| Compound | Space group | System | Functional | Result |
|---|---|---|---|---|
| tetragonal SrAl2Te4 | I4/m | - | r²SCAN+rVV10 shifted to the HSE06 gap | calculated energy difference ΔE (absorption onset minus band gap) 0.90 eV; absorption threshold for vertical transitions at α = 10 μm⁻¹ 3.29 eV; direct absorption coefficient at 589 nm 0.00 per μm; η_max of an ideal 0.5 μm thick solar cell (direct transitions only) 2.3 % |
| triclinic CsAg5Cl8 | P-1 | - | HSE06 hybrid DFT | calculated band gap Eg 0.32 eV |
| monoclinic Mg6PtZn5 | P2/m | - | r2SCAN meta-GGA | reflectance at a wavelength of 450 nm 78 %; reflectance at a wavelength of 550 nm 85 %; reflectance at a wavelength of 633 nm 85 %; reflectance at a wavelength of 650 nm 85 % |
| tetragonal LaYSn | I4/mmm | - | r2SCAN meta-GGA | hyperbolic bandwidth 0.00 eV; average imaginary part of the interband relative permittivity (800–2500 nm) 19 |
| monoclinic Li3Ca2PaS6 | C2/m | - | r²SCAN shifted to the HSE06 gap | index of refraction at 589 nm for light polarized perpendicular to the ab-plane 2.33; index of refraction along b at a wavelength of 589 nm 2.36; refractive index n along [100] at λ = 589 nm 2.36 |
| monoclinic MgSc2V2O8 | C2 | - | r²SCAN+U | Sc 3d PDOS per atom integrated over occupied states 1.2; DOS-weighted average of E − E_VBM over occupied Sc 3d states -4.39 eV; V 3d PDOS per atom integrated over occupied states 2.9; DOS-weighted average of E − E_VBM over occupied V 3d states -3.87 eV; O 2p PDOS per atom integrated over occupied states 5.0; DOS-weighted average of E − E_VBM over occupied O 2p states -3.91 eV |
| cubic Rb2ThTeO6 | Fm-3m | - | r²SCAN shifted to the HSE06 gap | absorption threshold for vertical transitions at α = 10 μm⁻¹ 5.67 eV; direct absorption coefficient at 589 nm 0.00 per μm; η_max of an ideal 0.5 μm thick solar cell (direct transitions only) 0.0 % |
| tetragonal CoPd2Ag | P4/mmm | - | r2SCAN meta-GGA | average imaginary part of the interband relative permittivity (800–2500 nm) 54 |
| monoclinic Tb3Si2S8I | C2/c | - | r2SCAN meta-GGA | Bader volume averaged over Tb sites 16.6 Å^3; Bader volume averaged over Si sites 5.2 Å^3; Bader volume averaged over S sites 26.8 Å^3; Bader volume averaged over I sites 42.4 Å^3 |
| cubic ScCoRuSi | F-43m | - | r2SCAN meta-GGA | K0 205 GPa |
| tetragonal Sr2Au4In3Sn | P-4m2 | tin-119 Mössbauer spectra | r2SCAN meta-GGA | Sn IS vs. CaSnO3 or SnO2 2.03 mm/s; quadrupole splitting ΔEQ of Sn 0.69 mm/s; tin electric field gradient (Vzz) -8.31 ×10²¹ V/m²; (Vxx − Vyy)/Vzz at the Sn site 0.00 |
| MgScGaCl6 | P-31c | - | r²SCAN+rVV10 | m*_DOS (electrons) 5.3 mₑ; conduction-band effective DOS at 300 K 3.1e+20 per cm³; E_CB2 − E_CB1 0.00 eV; effective mass of a hole (m*h) 0.88 mₑ; mdh* 0.86 mₑ; effective density of states for holes at T = 300 K 2e+19 per cm³ |
| orthorhombic Ba2Cu5Zn5 | Pmmm | - | r2SCAN meta-GGA | Bader volume averaged over Ba sites 25.0 Å^3; Bader volume averaged over Cu sites 16.2 Å^3; Bader volume averaged over Zn sites 17.5 Å^3 |
| orthorhombic AuSi | Cmcm | - | r2SCAN meta-GGA | average volume per atom 22.0 Å3/atom |
| tetragonal Y2ZrGe2 | P4/mbm | - | r2SCAN meta-GGA | free-carrier plasma frequency 1.59 eV; square root of the mean-square Fermi velocity 2.00 ×10⁵ m/s; ρ0λ product 44.2 ×10⁻¹⁶ Ω m²; lowest Drude plasma frequency 1.55 eV; max. plasma freq. 1.61 eV; best-axis ρλ 41.5 ×10⁻¹⁶ Ω m² |
| monoclinic ErTmW2N6 | C2/c | - | r2SCAN meta-GGA | energy offset between the first and second valence bands 0.16 eV |
| tetragonal Mg4Pt5Ga | P4/mmm | - | r2SCAN meta-GGA | reflectance at a wavelength of 450 nm 56 %; reflectance at a wavelength of 550 nm 58 %; reflectance at a wavelength of 633 nm 62 %; reflectance at a wavelength of 650 nm 62 % |
| triclinic Sr2(Se2O5)(SeO3) | P-1 | - | r2SCAN meta-GGA | shear modulus of elasticity 15.5 GPa; E 40.0 GPa; Poisson's ratio 0.29; theoretical density 4.06 g/cm^3; bulk modulus of elasticity 28.2 GPa; universal elastic anisotropy (AU) 2.4 |
| BaSrInSbO6 | F-43m | - | r2SCAN meta-GGA | O NQCC (absolute value) 6.28 MHz; maximum oxygen nuclear quadrupole resonance (NQR) frequency 1.88 MHz |
| monoclinic Cu2ICl3 | Pm | - | r²SCAN+rVV10 | calculated band gap Eg 0.15 eV |
| monoclinic K2BiInO4 | P2/m | - | r²SCAN shifted to the HSE06 gap + SOC | calculated energy difference ΔE (absorption onset minus band gap) 0.74 eV; absorption threshold for vertical transitions at α = 10 μm⁻¹ 3.47 eV; direct absorption coefficient at 589 nm 0.00 per μm; η_max of an ideal 0.5 μm thick solar cell (direct transitions only) 2.5 % |
| orthorhombic CeAl2AmO6 | Imm2 | - | r²SCAN+U | free-carrier plasma frequency 0.50 eV; square root of the mean-square Fermi velocity 0.64 ×10⁵ m/s; ρ0λ product 152 ×10⁻¹⁶ Ω m²; lowest Drude plasma frequency 0.37 eV; max. plasma freq. 0.65 eV; best-axis ρλ 96.4 ×10⁻¹⁶ Ω m² |
| tetragonal NaTl4Np3O12 | I4/mmm | - | r²SCAN+U | largest spin magnetic moment in an atom-centered sphere 0.91 μB; average spin splitting in the highest 1 eV of occupied states 0.024 eV; mean spin-splitting energy over the first 1 eV of the unoccupied bands 0.017 eV; energy difference E_non-AM − EAM between the most stable non-altermagnetic and altermagnetic orders 0.0 meV per magnetic atom |
| tetragonal SrYbH2Cl2 | P4mm | - | r2SCAN meta-GGA | enthalpy of formation -1.74 eV atom⁻¹ |